compound  symmetry  theory  electronic DOS at the Fermi energy [per eV per atom]
La6CoNiSn2  I4/mmm  DFT-r2SCAN  0.49
ZrPd5Pt6  Immm  DFT-r2SCAN  1.15
CrNiRuAl  F-43m  DFT-r2SCAN  0.46
Sr2Au3In2  Cmcm  DFT-r2SCAN  0.41
Sc6SiBi2  P-62m  DFT-r2SCAN  0.77
PaO2  Fm-3m  DFT-r2SCAN  0.65
La5CoZn2  Pbam  DFT-r2SCAN  1.07
NiPt  Cm  DFT-r2SCAN  0.75
Ni5Rh6Ga  Immm  DFT-r2SCAN  1.02
Y3BiP2  P-3m1  r2SCAN+rVV10  0.25
Ti3Sn  Cmcm  DFT-r2SCAN  0.56
InF  Pnma  r2SCAN+rVV10  0.074
FeRh6Zn  P4/mmm  DFT-r2SCAN  0.93
YNiCuGa2  I-4m2  DFT-r2SCAN  0.60
PdRh3Te6  R3  DFT-r2SCAN  0.59
SrCu3P2  C2/m  DFT-r2SCAN  0.20
Ca3Te2  R-3m  r2SCAN+rVV10  0.25
ScNi3B2  Imma  DFT-r2SCAN  0.55
YCoNiP2  I-4m2  DFT-r2SCAN  0.36
ScTiN2  P4/mmm  DFT-r2SCAN  0.28
SrMg2Pd3  P6/mmm  DFT-r2SCAN  0.33
Rh7Pt2  P-31m  DFT-r2SCAN  1.50
La2Pd5Zn4  Fmmm  DFT-r2SCAN  0.41
Ba6Sn2Ge  P-62m  DFT-r2SCAN  0.023
HfAu2Zn  Fm-3m  DFT-r2SCAN  0.38
Sc2SeBr2  R-3m  r2SCAN+rVV10  0.47
V4WMo4  I4/mmm  DFT-r2SCAN  0.67
Y6Zn23C  Fm-3m  DFT-r2SCAN  0.34
CoGaGe  P4/nmm  DFT-r2SCAN  0.30
BaAg4Sn6  P-6m2  DFT-r2SCAN  0.38
Y2CoAl3  R-3m  DFT-r2SCAN  0.53
Mg14HfZr  Pm  DFT-r2SCAN  0.49